[DFT (PBEsol)] HgZn3Se4 (P3m1): bulk modulus = 60 GPa
[r2SCAN meta-GGA] Ni3PtGe4 (Pmc21): volume = 14.1 Å³ per atom
[DFT (PBE)] Co3Mo3Ta2 (Amm2), under 3 GPa pressure: longest distance from Ta to its first shell of neighbours = 3.124 Å, change in volume = -1.298 %
[DFT (PBE)] CeOTe (P3m1), ε_biax = -1.6% in the (11-20) plane: net moment = 0.02 μB per atom
[PET-OMat-S (machine-learned potential)] Ga3InSb3As (Cm) (remark: without LO-TO splitting): top optical phonon = 227 cm⁻¹
[SevenNet-0 (machine-learned potential)] Al6AuPtLa2 (Cm), under 2 GPa pressure: volume = 20.4 Å³ per atom
[PET-OMAD-S (machine-learned potential)] BaPCl (Cc): volume = 29.7 Å³ per atom
[PET-MAD-S 1.6+D3(BJ) (machine-learned potential)] AlB3N4 (Imm2), at 3 GPa: lowest optical phonon at the zone centre (negative if imaginary) = -228.8 cm⁻¹
[DFT (PBEsol)] ZnMg2CdO4 (Amm2), ε_biax = +1.2% in the (001) plane: longest distance from Zn to its first shell of neighbours = 2.042 Å, strain normal to the (001) plane = -1.215 %
[DFT (PBE)] Ni4SiGe3 (Pm), ε_biax = +0.8% in the (010) plane: lattice constant a = 5.397 Å, lattice constant b = 3.410 Å, lattice constant c = 5.847 Å, density = 7.418 g/cm³, mean distance to the nearest neighbour = 2.344 Å, shortest distance from Si to its first shell of neighbours = 2.285 Å
[DFT (PBEsol)] Fe2PCl, sheet, +1% uniaxial strain along the shortest lattice vector, other dimensions fixed (remark: doubtful: the cells may differ in a second way, such as a distortion that only some of them made, so their differences needn't come from the stated change): work function = 5.40 eV
[SevenNet-l3i5 (machine-learned potential)] Zn2Cd2S3Te (Pmmm): volume = 21.1 Å³ per atom